BeTl2GeTe4 (I-42m) by r2SCAN+SOC => me* 0.73 m0
scandium indium gallium nitride (Sc₂InGa₂N₅) (C2/m) by DFT-PBEsol (remark: doubtful) => me* 0.53 m0
GeI₂ (R3̄m) by r2SCAN+rVV10 => me* 0.30 m0
In₂AlGaSSe₃ (Pm) by DFT (LDA) => me* 0.15 m0
lead cadmium selenide (Pb₂CdSe₃) (P3̄m1) by vdW-DF-C09 => me* 0.22 m0
W₄Mo₄SeSTe₁₄ (P1) by r2SCAN+rVV10 => me* 0.64 m0
gold aluminum sulfide (AuAlS₂) (Ibam) by vdW-DF2 => me* 0.73 m0
magnesium zinc aluminum oxide (MgZnAl₄O₈) (Amm2) by DFT (LDA) => me* 0.38 m0
rubidium lithium bismuth chloride (RbLi₂BiCl₆) (R3̄) by DFT-r2SCAN => me* 1.12 m0
SbSe2 (C2/m) by rev-vdW-DF2 => me* 0.18 m0
ZrPtSSe3 (Cm) by HSE06+D3 => me* 0.43 m0
Zn₂GeSiAs₄ (I4̄) by PBEsol+D3(BJ) => me* 0.16 m0
GeSbTe (Pnna), 2D sheet, 1-layer slab by HSE06+D3(BJ) => me* 1.42 m0
lithium barium niobium nitride (Li₃Ba₂NbN₄) (C2/c) by DFT-r2SCAN (remark: doubtful) => me* 1.47 m0
LiBaBi intermetallic (P4/nmm) by WC => me* 0.46 m0
Ba2SrS3 (Immm) by vdW-DF3-opt2 (remark: doubtful) => me* 0.42 m0
Bi₂Ge₂O₇ (C2/m) by r2SCAN+D3(BJ) => me* 0.48 m0
In₄AsP₃S₈Se₈ (C2) by DFT-r2SCAN => me* 1.21 m0
K₄CdBi₂ intermetallic (R3̄m) by r2SCAN+SOC => me* 0.19 m0
InGaAl₂B₂Sb₆ (C2) by HISS => me* 0.14 m0
GaS2 (P-1), sheet, 3 layers by r2SCAN+D3(BJ) => me* 0.36 m0
gallium titanium oxide (Ga₂Ti₂O₇) (P2₁/c) by r2SCAN+D3(BJ)-ATM (remark: doubtful) => me* 3.07 m0
BeZn₄S₃Te₂ (R3m) by DFT-PBEsol => me* 0.15 m0
Zn₅SeTe₄ (I4̄m2) by DFT (LDA) => me* 0.07 m0
potassium sodium copper sulfide (KNaCu₂S₂) (Imm2) by DFT-PBEsol (remark: doubtful: the gap is so narrow that the bands may be inverted) => me* 0.10 m0
Ba₃Sr₃S₂Te₂Se₂ (P2/m) by mTASK => me* 0.42 m0
HfSn4S9Se (Cm), sheet, 1 layer by HSE06+D3(BJ) => me* 0.78 m0
Mo₃S₃SeTe₂ (Cm), 2D sheet, 2 monolayers by r2SCAN+rVV10 (remark: doubtful) => me* 0.71 m0
magnesium bismuth telluride (MgBi₂Te₄) (R3̄m), 2D sheet, 2 monolayers by DFT (LDA) => me* 0.09 m0
MgSiPAs (I2₁2₁2₁) by MN12-SX => me* 0.36 m0
Sc₈Se₆Te₃S₃ (P2/m) by rev-vdW-DF2 (remark: doubtful) => me* 0.52 m0
Cd₅Se₂STe₂ (Imm2) by LMBJ => me* 0.17 m0